Computed values

Q: What does MACE-MPA-0 (machine-learned potential) give for Sc5IrGa2 (I4/mmm)?
A: The polycrystalline shear modulus in the Voigt-Reuss-Hill approximation is 26.86 GPa, the polycrystalline Young's modulus (Hill) is 73.12 GPa, the single-crystal elastic constant C11 is 124.1 GPa, the single-crystal elastic constant C12 is 59.99 GPa, the single-crystal elastic constant C13 is 77.24 GPa and the single-crystal elastic constant C33 is 112.9 GPa.

Task: estimate the MACE-MPA-0 (machine-learned potential) result for Mg4Sn2S3Se3 (Cm).
Answer: polycrystalline shear modulus in the Voigt-Reuss-Hill approximation 23.59 GPa, polycrystalline Young's modulus (Hill) 61.08 GPa, Poisson's ratio (Voigt–Reuss–Hill average) 0.294, polycrystalline longitudinal elastic wave velocity v_l 4.413 km s⁻¹, transverse wave speed c_T in a polycrystalline solid 2.382 km s⁻¹ and θ_D from elastic constants 281.6 K

Task: estimate the PET-OMat-S (machine-learned potential) result for Sc4CuZnGa2 (R-3m).
Answer: polycrystalline shear modulus in the Voigt-Reuss-Hill approximation 40.18 GPa, polycrystalline Young's modulus (Hill) 103.5 GPa, single-crystal elastic constant C11 155.3 GPa, single-crystal elastic constant C12 53.20 GPa, single-crystal elastic constant C13 35.24 GPa and single-crystal elastic constant C33 173.6 GPa

Q: What does SevenNet-l3i5 (machine-learned potential) give for Ti3Pt2NiSi3 (Cm)?
A: The polycrystalline shear modulus in the Voigt-Reuss-Hill approximation is 47.03 GPa, the polycrystalline Young's modulus (Hill) is 128.9 GPa, the highest phonon frequency at q = 0 for the cell used in the calculation is 340.9 cm⁻¹, the configurational energy (Imm2 ordering taken as zero) is 7.161 meV per atom, the Poisson's ratio (Voigt–Reuss–Hill average) is 0.370 and the polycrystalline longitudinal elastic wave velocity v_l is 5.425 km s⁻¹.

Q: What does PET-OMat-S+D3(BJ) (machine-learned potential) give for Rb2AuCuTe2 (C2/m)?
A: The polycrystalline shear modulus in the Voigt-Reuss-Hill approximation is 4.18 GPa, the polycrystalline Young's modulus (Hill) is 11.45 GPa, the Poisson's ratio (Voigt–Reuss–Hill average) is 0.369, the polycrystalline longitudinal elastic wave velocity v_l is 1.991 km s⁻¹, the transverse wave speed c_T in a polycrystalline solid is 0.906 km s⁻¹ and the θ_D from elastic constants is 90.99 K.

Task: estimate the GGA-PBEsol result for HgSbP (R3m).
Answer: polycrystalline shear modulus in the Voigt-Reuss-Hill approximation 8.27 GPa, polycrystalline Young's modulus (Hill) 22.50 GPa, single-crystal elastic constant C11 60.86 GPa, single-crystal elastic constant C12 31.20 GPa, single-crystal elastic constant C13 18.97 GPa and single-crystal elastic constant C33 22.85 GPa

Task: estimate the HSE result for IrRh6Cd (P4/mmm) (on the lattice of IrRh6Zn).
Answer: polycrystalline shear modulus in the Voigt-Reuss-Hill approximation 163.7 GPa, polycrystalline Young's modulus (Hill) 419.3 GPa, single-crystal elastic constant C11 497.8 GPa, single-crystal elastic constant C12 230.5 GPa, single-crystal elastic constant C13 237.7 GPa and single-crystal elastic constant C33 464.6 GPa

Q: What does rVV10 give for C3H3BrN2O3 (P21/m)?
A: The polycrystalline shear modulus in the Voigt-Reuss-Hill approximation is 6.79 GPa, the polycrystalline Young's modulus (Hill) is 17.60 GPa and the Poisson's ratio (Voigt–Reuss–Hill average) is 0.296.

Q: What does r²SCAN give for CuGaClBr3 (P1)?
A: The polycrystalline shear modulus in the Voigt-Reuss-Hill approximation is 6.82 GPa, the polycrystalline Young's modulus (Hill) is 16.67 GPa, the Poisson's ratio (Voigt–Reuss–Hill average) is 0.222, the polycrystalline longitudinal elastic wave velocity v_l is 2.202 km s⁻¹ and the transverse wave speed c_T in a polycrystalline solid is 1.317 km s⁻¹.

Q: What does EAM (force field) give for PdNi4Ag (F-43m)?
A: The polycrystalline shear modulus in the Voigt-Reuss-Hill approximation is 58.54 GPa, the polycrystalline Young's modulus (Hill) is 154.8 GPa, the single-crystal elastic constant C11 is 210.6 GPa, the single-crystal elastic constant C12 is 112.0 GPa, the single-crystal elastic constant C44 is 65.62 GPa and the Poisson's ratio (Voigt–Reuss–Hill average) is 0.322.

Q: What does PET-MAD-S 1.6 (machine-learned potential) give for Pt3Ag5 (R-3m)?
A: The polycrystalline shear modulus in the Voigt-Reuss-Hill approximation is 40.85 GPa, the polycrystalline Young's modulus (Hill) is 111.4 GPa, the single-crystal elastic constant C11 is 226.7 GPa, the single-crystal elastic constant C12 is 113.4 GPa, the single-crystal elastic constant C13 is 89.17 GPa and the single-crystal elastic constant C33 is 196.3 GPa.

Task: estimate the HSE result for SrLaRu2Pb2 (P4mm).
Answer: polycrystalline shear modulus in the Voigt-Reuss-Hill approximation 27.97 GPa, polycrystalline Young's modulus (Hill) 71.82 GPa, single-crystal elastic constant C11 126.1 GPa, single-crystal elastic constant C12 49.15 GPa, single-crystal elastic constant C13 27.27 GPa and single-crystal elastic constant C33 69.22 GPa

Task: estimate the PET-MAD-S 1.6 (machine-learned potential) result for Ba4SnCl10 (I4/m).
Answer: polycrystalline shear modulus in the Voigt-Reuss-Hill approximation 12.08 GPa, polycrystalline Young's modulus (Hill) 32.44 GPa, single-crystal elastic constant C11 55.82 GPa, single-crystal elastic constant C12 25.08 GPa, single-crystal elastic constant C13 22.27 GPa and single-crystal elastic constant C33 59.07 GPa

Task: estimate the PET-OMat-S (machine-learned potential) result for Ta4RuAu (P4/mmm) (remark: doubtful: it relaxed to a cell whose proportions differ from the given one's by over 8%).
Answer: polycrystalline shear modulus in the Voigt-Reuss-Hill approximation 25.58 GPa, polycrystalline Young's modulus (Hill) 73.55 GPa, single-crystal elastic constant C11 261.4 GPa, single-crystal elastic constant C12 128.9 GPa, single-crystal elastic constant C13 205.5 GPa and single-crystal elastic constant C33 232.6 GPa

Task: estimate the PBEsol+U result for Sr3MgO4 (Pm-3m).
Answer: polycrystalline shear modulus in the Voigt-Reuss-Hill approximation 65.13 GPa, polycrystalline Young's modulus (Hill) 161.0 GPa, single-crystal elastic constant C11 199.1 GPa, single-crystal elastic constant C12 52.86 GPa and single-crystal elastic constant C44 60.29 GPa

Task: estimate the PET-MAD-S 1.6 (machine-learned potential) result for NaGeP (P63mc).
Answer: polycrystalline shear modulus in the Voigt-Reuss-Hill approximation 28.72 GPa, polycrystalline Young's modulus (Hill) 70.44 GPa, single-crystal elastic constant C11 103.9 GPa, single-crystal elastic constant C12 24.32 GPa, single-crystal elastic constant C13 18.98 GPa and single-crystal elastic constant C33 64.64 GPa